Calculated properties

compound & space group & functional & cell volume per atom [Å3/atom] \\
\hline
LuBiSnO6 & P2/c & r²SCAN+rVV10 & 12.3 \\